Calculated properties

C8H8CdN6S2 [P21/c]
functional: r2SCAN+rVV10
mean Bader basin volume (Cd): 15.5 Å³
mean Bader basin volume (C): 10.3 Å³
mean Bader basin volume (N): 15.4 Å³
mean Bader basin volume (H): 5.3 Å³
mean Bader basin volume (S): 28.9 Å³

Tl2VCl5 [P4/mmm]
functional: r2SCAN+U+rVV10
mean Bader basin volume (Tl): 31.3 Å³
mean Bader basin volume (V): 9.1 Å³
mean Bader basin volume (Cl): 28.2 Å³

Rb2AgHgBr5 [Cmc21]
functional: r2SCAN+rVV10
mean Bader basin volume (Rb): 27.2 Å³
mean Bader basin volume (Ag): 22.5 Å³
mean Bader basin volume (Hg): 23.9 Å³
mean Bader basin volume (Br): 37.1 Å³

Cu4PdS4 [I-42m]
functional: DFT-r2SCAN
mean Bader basin volume (Cu): 12.5 Å³
mean Bader basin volume (Pd): 15.9 Å³
mean Bader basin volume (S): 21.5 Å³

CsTlPuCl6 [Cc]
functional: r2SCAN+U
mean Bader basin volume (Cs): 37.7 Å³
mean Bader basin volume (Tl): 35.4 Å³
mean Bader basin volume (Pu): 17.8 Å³
mean Bader basin volume (Cl): 33.3 Å³

Mg6PtAu5 [Immm]
functional: DFT-r2SCAN
mean Bader basin volume (Mg): 5.6 Å³
mean Bader basin volume (Pt): 29.8 Å³
mean Bader basin volume (Au): 28.5 Å³

VSe2 [Cmce]
functional: r2SCAN+rVV10
mean Bader basin volume (V): 9.9 Å³
mean Bader basin volume (Se): 26.1 Å³

ordered Sr2NBr0.2Cl0.8 [R-3m]
functional: DFT-r2SCAN
mean Bader basin volume (Sr): 19.0 Å³
mean Bader basin volume (N): 22.7 Å³
mean Bader basin volume (Br): 36.0 Å³
mean Bader basin volume (Cl): 31.7 Å³

Zr2Cu2Sn [P4/mbm]
functional: DFT-r2SCAN
mean Bader basin volume (Zr): 15.5 Å³
mean Bader basin volume (Cu): 17.2 Å³
mean Bader basin volume (Sn): 24.9 Å³

ErPdZn [P-62m]
functional: DFT-r2SCAN
mean Bader basin volume (Er): 15.9 Å³
mean Bader basin volume (Pd): 23.6 Å³
mean Bader basin volume (Zn): 17.2 Å³

Li2ScPaSe4 [P2/m]
functional: DFT-r2SCAN
mean Bader basin volume (Li): 4.0 Å³
mean Bader basin volume (Sc): 11.4 Å³
mean Bader basin volume (Pa): 21.6 Å³
mean Bader basin volume (Se): 34.0 Å³

FeCo2Pt6 [C2/m]
functional: DFT-r2SCAN
mean Bader basin volume (Fe): 9.7 Å³
mean Bader basin volume (Co): 10.1 Å³
mean Bader basin volume (Pt): 16.4 Å³